[rev-vdW-DF2//r2SCAN+rVV10] amorphous Si3N4 with 4.3 F and 4.3 NH per nm², etch step (*N)2SiF2 + HF(g) + H2O(g) → (*N)SiF3 + *NH + H2O(g) (HF breaking the Si-N back bond, with H2O as the proton's relay; once the site has reacted with 1 HF), at the Si that starts bonded to F at 1.58, F at 1.58, N at 1.72 and N at 1.74 Å, whose 1.72 Å bond breaks, 1.16 nm² cell (remark: not checked against measurements; one patch of a glass that a learned potential made; one site of one small amorphous model; the surface is metastable, as it has a lower form): co-adsorption energy of both molecules before reaction (negative if bound) = -1.12 eV, reaction energy (from the separated reactants to the separated products, at the best site found) = -1.30 eV
[RPBE//r2SCAN+rVV10] H-Si(100) surface (2×1, 1 H on each dimer atom), etch step (*O)(*Si)(*SiH)SiF + HF(g) + H2O(g) → (*O)(*SiH)SiF2 + *SiH + H2O(g) (HF breaking the Si-Si back bond, with H2O as the proton's relay; O inserted in one of its back bonds), computational cell spanning 1.18 nm² in the surface plane (remark: not checked against measurements): co-adsorption energy of both molecules before reaction (negative if bound) = -0.16 eV, reaction energy (from the separated reactants to the separated products) = -1.02 eV, reaction energy (from the separated reactants to the adsorbed products, before desorption) = -0.95 eV, desorption energy of the gaseous product = -0.06 eV
[HSE06-D3(BJ)//r2SCAN+rVV10 with a ωB97M-V cluster correction] hydroxylated α-cristobalite SiO2(101) (4.9 OH/nm², single silanols), etch step (*O)3Si(OCH3) + HF(g) + H2O(g) → (*O)2SiF(OCH3) + *OH + H2O(g) (HF breaking the Si-O back bond, with H2O as the proton's relay), computational cell spanning 1.63 nm² in the surface plane (remark: not checked against measurements): co-adsorption energy of both molecules before reaction (negative if bound) = -1.32 eV, reaction energy (from the separated reactants to the separated products) = 0.35 eV
[HSE06-D3(BJ)//r2SCAN+rVV10] am-HfO2 with 6.7 F per nm² of surface, etch step *HfF5 + *O + HF(g) + HF(g) → *HfF5-F + *O-H + HF(g) (HF splitting its H-F bond over HfF5 and O, with a second HF as the proton's relay), at a site where one Hf atom starts bonded to F at 1.89, F at 2.06, F at 2.09, F at 2.15, F at 2.16, O at 1.96 Å, 1.19 nm² cell (remark: not checked against measurements; one patch of a glass that a learned potential made; one site of one small amorphous model; the surface is metastable, as it has a lower form): co-adsorption energy of both molecules before reaction (negative if bound) = -1.31 eV, reaction energy (from the separated reactants to the separated products) = -0.41 eV, reaction energy (from the separated reactants to the separated products, at the best site found) = -0.72 eV, reaction energy (from the separated reactants to the adsorbed products, before desorption) = -1.32 eV
[rev-vdW-DF2//r2SCAN+rVV10] H-Ge(100) surface (2×1, 1 H on each dimer atom), etch step (*Ge)2(*GeH)GeH + H2O(g) + H2O(g) → (*Ge)(*GeH)GeH(OH) + *GeH + H2O(g) (H2O breaking the Ge-Ge back bond, with a second H2O as the proton's relay), computational cell spanning 1.28 nm² in the surface plane (remark: not checked against measurements): co-adsorption energy of both molecules before reaction (negative if bound) = -0.58 eV, reaction energy (from the separated reactants to the separated products) = 0.74 eV, reaction energy (from the separated reactants to the adsorbed products, before desorption) = 0.35 eV, desorption energy of the gaseous product = 0.38 eV
[rev-vdW-DF2//r2SCAN+rVV10] Si0.5Ge0.5(100)-2×1 with one H saturating the dangling bond of each dimer atom, etch step (*Ge)(*GeH)(*Si)SiF + HF(g) + H2O(g) → (*Ge)(*GeH)SiF2 + *SiH + H2O(g) (HF breaking the Si-Si back bond, with H2O as the proton's relay), initial d(Si–F) = 1.61 Å, d(Si–Si) = 2.36 Å, d(Si–Ge) = 2.40 and 2.46 Å at the reacting Si, 2.36 Å bond cleaved, 1.22 nm² supercell (remark: not checked against measurements; one random arrangement of the alloy): co-adsorption energy of both molecules before reaction (negative if bound) = -0.88 eV, reaction energy (from the separated reactants to the separated products) = -0.84 eV, reaction energy (from the separated reactants to the adsorbed products, before desorption) = -1.15 eV, desorption energy of the gaseous product = 0.31 eV
[rev-vdW-DF2//r2SCAN+rVV10] 4H-SiC(0001):H (1 H per top Si), etch step (*C)2SiF2 + HF(g) + H2O(g) → (*C)SiF3 + *CH + H2O(g) (HF breaking the Si-C back bond, with H2O as the proton's relay; once the site has reacted with 1 HF), computational cell spanning 0.98 nm² in the surface plane (remark: not checked against measurements; on the hexagonally stacked one of this polytype's two terraces): co-adsorption energy of both molecules before reaction (negative if bound) = -0.71 eV